crystal & symmetry & case & method & remark & surface energy [J/m2] \\
\hline
IrInO4 & P2/c & (001) surface, 5.3 Å film & SCAN+rVV10 & doubtful: it includes the strain energy of another functional's geometry & 1.5 \\
AlBNP & P3m1 & (11-20) slab, 9.5 Å slab & BEEF-vdW & doubtful: it includes the strain energy of another functional's geometry & 1.3 \\
Sn$_{3}$P$_{4}$ & R-3m & (11-20) slab, 8.2 Å slab & AM05 & doubtful: it includes the strain energy of another functional's geometry & 0.4 \\
IrLaGe & P6$_{3}$/mmc & (11-20) slab, 8.5 Å slab & r2SCAN+SOC & doubtful: it includes the strain energy of another functional's geometry & 1.3 \\